Computed values

[HSE06+D3(BJ)] CdSn2ZnO4 in Pm: calculated largest energy gap near the Fermi level = 1.304 eV, calculated highest occupied to lowest unoccupied eigenvalue gap = 1.304 eV
[HSE06] SnSiGe2 in P1, Sb substituting for Ge (site 8 of 8), 1 in 16: calculated largest energy gap near the Fermi level = 0.503 eV, calculated highest occupied to lowest unoccupied eigenvalue gap = 0.000 eV
[rev-vdW-DF2] monoclinic Ga6PAs4Sb in Cm, neutral arsenic-on-gallium antisite defect (As_Ga) (site 6 of 6), 36-atom cell: calculated largest energy gap near the Fermi level = 0.253 eV, calculated highest occupied to lowest unoccupied eigenvalue gap = 0.253 eV
[HSE06] triclinic SnPb7Se3Te5 in P1, neutral selenium-on-lead antisite defect (Se_Pb) (site 5 of 7), 32-atom cell: calculated largest energy gap near the Fermi level = 0.432 eV, calculated highest occupied to lowest unoccupied eigenvalue gap = 0.432 eV
[evGW0@r2SCAN] monoclinic ZnCd2Te3 in Pm: calculated largest energy gap near the Fermi level = 1.706 eV, calculated highest occupied to lowest unoccupied eigenvalue gap = 1.706 eV
[HSEsol] 1T-titanium disulphide: calculated largest energy gap near the Fermi level = 0.548 eV, calculated highest occupied to lowest unoccupied eigenvalue gap = 0.548 eV [lab value: optical gap 0.7 eV (C6 (CdI2 type), 298 K, near-stoichiometric, slightly Ti-rich)]
[DD-r2SCANH] tetragonal SnAlCuSe4 in I-4, sulfur dopant on a selenium site (S_Se), 1 in 20: calculated largest energy gap near the Fermi level = 1.917 eV, calculated highest occupied to lowest unoccupied eigenvalue gap = 1.917 eV [lab value: undoped SnAlCuSe4 (tetragonal): band gap 1.9 eV]
[PBEsol] monoclinic GaIn3Sc2N6 in C2/m, neutral gallium-on-scandium antisite defect (Ga_Sc), 36-atom cell (remark: doubtful: the cells may differ in a second way, such as a distortion that only some of them made, so their differences needn't come from the stated change): calculated largest energy gap near the Fermi level = 0.582 eV, calculated highest occupied to lowest unoccupied eigenvalue gap = 0.582 eV
[HSE06] tetragonal SnIn2MgAs4 in I-42m: calculated largest energy gap near the Fermi level = 0.987 eV, calculated highest occupied to lowest unoccupied eigenvalue gap = 0.987 eV
[LDA] monoclinic Al6P4AsSb in Pm, neutral arsenic interstitial (As_i), 48-atom cell: calculated largest energy gap near the Fermi level = 0.678 eV, calculated highest occupied to lowest unoccupied eigenvalue gap = 0.000 eV
[HSE06] orthorhombic SnGeO4 in Cmmm, arsenic dopant on an oxygen site (As_O) (next to 2 Ge and 1 Sn), 1 in 16: calculated largest energy gap near the Fermi level = 0.699 eV, calculated highest occupied to lowest unoccupied eigenvalue gap = 0.699 eV, total magnetic moment per cell = 1 μB, maximum atom-resolved spin moment = 0.456 μB
[rVV10] monoclinic Hf2S3Se in Pm, neutral hafnium interstitial (Hf_i), 24-atom cell: calculated largest energy gap near the Fermi level = 0.652 eV, calculated highest occupied to lowest unoccupied eigenvalue gap = 0.000 eV
[HSE06] triclinic Zn2Cd3Se3Te2 in P1, arsenic dopant on a selenium site (As_Se) (next to 4 Cd), 1 in 9: calculated largest energy gap near the Fermi level = 1.230 eV, calculated highest occupied to lowest unoccupied eigenvalue gap = 0.000 eV
[r²SCAN] monoclinic Cd4S3Se in Pm, neutral cadmium interstitial (Cd_i), 32-atom cell: calculated largest energy gap near the Fermi level = 0.827 eV, calculated highest occupied to lowest unoccupied eigenvalue gap = 0.688 eV
[DD-r2SCANH] orthorhombic Cd2MgS2Se in Imm2, bismuth dopant on a selenium site (Bi_Se), 1 in 5: calculated largest energy gap near the Fermi level = 1.588 eV, calculated highest occupied to lowest unoccupied eigenvalue gap = 1.588 eV, total magnetic moment per cell = 1 μB, maximum atom-resolved spin moment = 0.317 μB
[HSE06] In2Sb4Se4Te5, germanium dopant on an antimony site (Ge_Sb) (site 2 of 4) in a sheet, 1 in 8 (remark: doubtful: the cells may differ in a second way, such as a distortion that only some of them made, so their differences needn't come from the stated change): calculated largest energy gap near the Fermi level = 0.808 eV
[WC] trigonal Zn4Cd4Se7Te in P3m1, gallium dopant on a cadmium site (Ga_Cd) (site 3 of 4), 1 in 12: calculated largest energy gap near the Fermi level = 0.345 eV, calculated highest occupied to lowest unoccupied eigenvalue gap = 0.000 eV
[HSE06] monoclinic TiZrMg2N4 in P2/m, phosphorus dopant on a nitrogen site (P_N) (next to 3 Mg, 1 Ti and 2 Zr), 1 in 16: calculated largest energy gap near the Fermi level = 1.505 eV, calculated highest occupied to lowest unoccupied eigenvalue gap = 1.505 eV
[vdW-DF3-opt2] monoclinic Al3Ga4InN8 in Cm: calculated largest energy gap near the Fermi level = 1.829 eV, calculated highest occupied to lowest unoccupied eigenvalue gap = 1.829 eV
[rVV10] diindium pentatelluride(I): calculated largest energy gap near the Fermi level = 0.591 eV, calculated highest occupied to lowest unoccupied eigenvalue gap = 0.591 eV
[HSE06] K4RhO5 in I4, neutral O vacancy (site 1 of 2), 30-atom cell: calculated largest energy gap near the Fermi level = 1.617 eV, calculated highest occupied to lowest unoccupied eigenvalue gap = 1.617 eV, total magnetic moment per cell = 9 μB, maximum atom-resolved spin moment = 1.568 μB
[HSE06] SrMnCr2O8 in P-3, W substituting for Cr, 1 in 6 (remark: not the ground state): calculated largest energy gap near the Fermi level = 2.371 eV, calculated highest occupied to lowest unoccupied eigenvalue gap = 2.371 eV, total magnetic moment per cell = 15 μB, maximum atom-resolved spin moment = 4.235 μB
[RS-DDH] Mg2SiO4 in Fd-3m, Cu substituting for Si, 1 in 8: calculated largest energy gap near the Fermi level = 5.005 eV, calculated highest occupied to lowest unoccupied eigenvalue gap = 3.324 eV, total magnetic moment per cell = 3 μB, maximum atom-resolved spin moment = 1.172 μB [lab value: undoped Mg2SiO4 (forsterite, Pnma): band gap 7.8 eV]
[TASK] monoclinic Al3In5P7Sb in Pm, arsenic dopant on a phosphorus site (As_P) (site 7 of 7), 1 in 14: calculated largest energy gap near the Fermi level = 1.796 eV, calculated highest occupied to lowest unoccupied eigenvalue gap = 1.796 eV